First-principles data

formula, case, method, remark, result
5-layer stack of BN in Ab Bc Ab Ba Cb stacking, "stacking written from the bottom layer up, anion sites capitalized", LDA, not checked against measurements, "interlayer gap d between layers 1 and 2 from the bottom, measured between facing atomic planes 3.227 Å; interlayer gap d between layers 2 and 3 from the bottom, measured between facing atomic planes 3.227 Å; interlayer gap d between layers 3 and 4 from the bottom, measured between facing atomic planes 3.254 Å; interlayer gap d between layers 4 and 5 from the bottom, measured between facing atomic planes 3.229 Å"
"a stack of MoSe2, WSe2 and MoSe2 (bottom to top) in AbA BcB AbA stacking", "sites lettered from the bottom, anions in capitals, strained to a common lattice", r2SCAN+rVV10, not checked against measurements, "interlayer gap d between layers 1 and 2 from the bottom, measured between facing atomic planes 3.270 Å; interlayer gap d between layers 2 and 3 from the bottom, measured between facing atomic planes 3.270 Å"
3-monolayer-thick WSe2 film stacked AbA/BcB/AbA, "stacking written from the bottom layer up, anion sites capitalized", r2SCAN+rVV10, -, "interlayer gap d between layers 1 and 2 from the bottom, measured between facing atomic planes 3.281 Å; interlayer gap d between layers 2 and 3 from the bottom, measured between facing atomic planes 3.281 Å"
monolayer WS2 sandwiched between two MoS2 monolayers with the bottom-to-top stacking sequence AbA CaC AcA, "site order bottom to top, uppercase = anion, coherently strained layers", LDA, not checked against measurements, "interlayer gap d between layers 1 and 2 from the bottom, measured between facing atomic planes 2.915 Å; interlayer gap d between layers 2 and 3 from the bottom, measured between facing atomic planes 2.937 Å"
5-layer WS2 with AbA CaC AbA CaC AbA stacking, "stacking written from the bottom layer up, anion sites capitalized", r2SCAN+rVV10, -, "interlayer gap d between layers 1 and 2 from the bottom, measured between facing atomic planes 3.132 Å; interlayer gap d between layers 2 and 3 from the bottom, measured between facing atomic planes 3.121 Å; interlayer gap d between layers 3 and 4 from the bottom, measured between facing atomic planes 3.121 Å; interlayer gap d between layers 4 and 5 from the bottom, measured between facing atomic planes 3.132 Å"
a 3-layer stack of GaSe in AbbA BccB AbbA stacking, "sites lettered from the bottom, anions in capitals", r2SCAN+rVV10, -, "interlayer gap d between layers 1 and 2 from the bottom, measured between facing atomic planes 3.306 Å; interlayer gap d between layers 2 and 3 from the bottom, measured between facing atomic planes 3.306 Å"
5-layer stack of MoS2 in AbA CaC BcB CaC AbA stacking, "stacking written from the bottom layer up, anion sites capitalized", rev-vdW-DF2, not checked against measurements, "interlayer gap d between layers 1 and 2 from the bottom, measured between facing atomic planes 3.019 Å; interlayer gap d between layers 2 and 3 from the bottom, measured between facing atomic planes 3.018 Å; interlayer gap d between layers 3 and 4 from the bottom, measured between facing atomic planes 3.018 Å; interlayer gap d between layers 4 and 5 from the bottom, measured between facing atomic planes 3.019 Å"
3-layer stack of WSi2N4 in AbBcBbA BaAcAaB AbBcBbA stacking, "stacking written from the bottom layer up, anion sites capitalized", r2SCAN+rVV10, -, "interlayer gap d between layers 1 and 2 from the bottom, measured between facing atomic planes 2.897 Å; interlayer gap d between layers 2 and 3 from the bottom, measured between facing atomic planes 2.897 Å"
3-layer stack of InSe in AbbA CaaC AbbA stacking, "stacking written from the bottom layer up, anion sites capitalized", optB86b-vdW, not checked against measurements, "interlayer gap d between layers 1 and 2 from the bottom, measured between facing atomic planes 3.013 Å; interlayer gap d between layers 2 and 3 from the bottom, measured between facing atomic planes 3.013 Å"
a 4-layer stack of MoSe2 in AbA BcB CaC AbA stacking, "sites lettered from the bottom, anions in capitals", rev-vdW-DF2, not checked against measurements, "interlayer gap d between layers 1 and 2 from the bottom, measured between facing atomic planes 3.154 Å; interlayer gap d between layers 2 and 3 from the bottom, measured between facing atomic planes 3.154 Å; interlayer gap d between layers 3 and 4 from the bottom, measured between facing atomic planes 3.154 Å"